First-principles data

Zn₂In (C2/m, monoclinic); PBEsol; crystal density: 7.584 g cm⁻³; average distance from each atom to its closest neighbor: 2.760 Å; a: 4.186 Å; b: 4.197 Å; unit-cell parameter c: 6.445 Å; angle between the a and c axes of the conventional cell: 108.2 degrees
Li₂NaSe₉ (Imm2, orthorhombic); r2SCAN; crystal density: 4.201 g cm⁻³; average distance from each atom to its closest neighbor: 2.449 Å; a: 7.242 Å; b: 10.77 Å; unit-cell parameter c: 7.578 Å; mean first-shell distance ⟨R⟩ for the Se site: 2.298 Å
LiSe₂ (P2₁/c, monoclinic); HSE06; crystal density: 3.743 g cm⁻³; average distance from each atom to its closest neighbor: 2.371 Å; a: 6.304 Å; b: 6.536 Å; unit-cell parameter c: 9.298 Å; angle between the a and c axes of the conventional cell: 130.2 degrees
Bi₂CeAg₃ (P3̄m1, trigonal); PBEsol; crystal density: 10.38 g cm⁻³; average distance from each atom to its closest neighbor: 2.939 Å; a: 4.720 Å; unit-cell parameter c: 7.314 Å; mean first-shell distance ⟨R⟩ for the Ag site: 3.022 Å
SrSF₆ (C2/m, monoclinic); PBEsol; crystal density: 2.792 g cm⁻³; average distance from each atom to its closest neighbor: 1.920 Å; a: 9.791 Å; b: 5.994 Å; unit-cell parameter c: 5.746 Å; angle between the a and c axes of the conventional cell: 124.5 degrees
Ta3Zn (Pm-3n); PBEsol; crystal density: 15.12 g cm⁻³; average distance from each atom to its closest neighbor: 2.631 Å; a: 5.112 Å; mean distance d_avg of the 14 nearest atoms from the Ta site: 2.970 Å
ordered PdGe₀.₅Si₀.₅ (P4mm, tetragonal); PBEsol; crystal density: 8.865 g cm⁻³; average distance from each atom to its closest neighbor: 2.495 Å; a: 3.409 Å; unit-cell parameter c: 5.052 Å; mean distance d_avg of the 8 nearest atoms from the Pd site: 2.645 Å
ZnRh₃Sr₂ (R3̄m, rhombohedral); r2SCAN; crystal density: 7.970 g cm⁻³; average distance from each atom to its closest neighbor: 2.809 Å; a: 5.582 Å; unit-cell parameter c: 12.72 Å; mean distance d_avg of the 16 nearest atoms from the Sr site: 3.234 Å
Rb₃SO₄F (P4̄3m, cubic); HSE06; crystal density: 3.390 g cm⁻³; average distance from each atom to its closest neighbor: 2.078 Å; a: 5.667 Å; mean distance d_avg of the 6 nearest atoms from the Rb site: 2.898 Å
BaPbHfZrO6 (Cm); r2SCAN; crystal density: 8.056 g cm⁻³; average distance from each atom to its closest neighbor: 2.162 Å; a: 10.22 Å; b: 5.900 Å; unit-cell parameter c: 5.959 Å; angle between the a and c axes of the conventional cell: 125.4 degrees
BaIBr (Pnma); r2SCAN; crystal density: 5.020 g cm⁻³; average distance from each atom to its closest neighbor: 3.416 Å; a: 8.784 Å; b: 5.109 Å; unit-cell parameter c: 10.15 Å; mean distance d_avg of the 3 nearest atoms from the I site: 3.684 Å; vs lab value: BaIBr (Pnma): density 5.2 g/cm³ (single crystal, Eu-doped)
ordered RbIBr₀.₅Cl₀.₅ (Cm, monoclinic), m/n superlattice, m = 1, n = 1; r2SCAN; crystal density: 3.415 g cm⁻³; average distance from each atom to its closest neighbor: 3.085 Å; a: 23.29 Å; b: 4.760 Å; unit-cell parameter c: 4.739 Å; angle between the a and c axes of the conventional cell: 90.90 degrees
NbTiSi₄ (P1̄, triclinic); r2SCAN; crystal density: 4.805 g cm⁻³; average distance from each atom to its closest neighbor: 2.491 Å; a: 5.039 Å; b: 5.041 Å; unit-cell parameter c: 7.112 Å; average distance between Nb and its 10 nearest neighbours: 2.688 Å
GaInSr (P3m1, trigonal); PBEsol; crystal density: 5.503 g cm⁻³; average distance from each atom to its closest neighbor: 2.926 Å; a: 4.649 Å; unit-cell parameter c: 4.389 Å; mean distance d_avg of the 12 nearest atoms from the Sr site: 3.467 Å
AgPdMg₄ (P4/mmm, tetragonal); r2SCAN; crystal density: 4.628 g cm⁻³; average distance from each atom to its closest neighbor: 2.787 Å
germanium ditelluride (I4̄2d, tetragonal); PBEsol; crystal density: 5.703 g cm⁻³; average distance from each atom to its closest neighbor: 2.613 Å; a: 5.840 Å; unit-cell parameter c: 11.19 Å; mean distance d_avg of the 2 nearest atoms from the Te site: 2.613 Å